Computed values

Formula; Space group; System; Functional; Result
Ag₂CuAlTe₄; C2, #5; -; DFT (PBEsol); DOS within ~0.4 eV of EF 0.561 states/eV per atom
Ba₂Ag₄InSn₃; P4̄m2, #115; neutral missing Ag atom (VAg) (site 2 of 3), 30-atom cell; DFT (PBEsol); DOS within ~0.4 eV of EF 0.538 states/eV per atom
La₃Al₂I₂; P1̄, #2; Si atom occupying an Al lattice site (SiAl) (3-fold site), 1 in 8; DFT (LDA); DOS within ~0.4 eV of EF 0.621 states/eV per atom
γ2-Mn₅Al₈; R3m, #160; Nb atom occupying a Mn lattice site (NbMn) (next to 7 Al and 5 Mn), 1 in 10; hybrid DFT (HSE06); "DOS within ~0.4 eV of EF 0.360 states/eV per atom; spin polarization around the Fermi energy -14.22 %; total magnetization of the cell 29.67 μ_B; largest local magnetic moment (spin contribution) 3.815 μ_B"